{"formula": "Ni2In-type SrF2", "sg": "P6_3/mmc, No. 194", "xc": "DFT-PBEsol", "total energy relative to the CaF₂-type structure [meV atom⁻¹]": 152.1}